{"compound": "electron-induced loss of a singly charged hydrogen cation from gas-phase CoHF2 leaving neutral CoF2 and 2 free electrons", "method": "r²SCAN-D4//ωB97X-D3(BJ)", "remark": "not checked against measurements", "thermochemical threshold at 0 K [eV]": 15.35}
{"compound": "gas-phase ion-pair formation e⁻ + Si(nBu)Cl2 → SiCl2⁻ + nBu⁺ (rearranged) + e⁻", "method": "B2GP-PLYP-D3(BJ)//ωB97X-D3(BJ)", "remark": "not checked against measurements", "thermochemical threshold at 0 K [eV]": 7.83}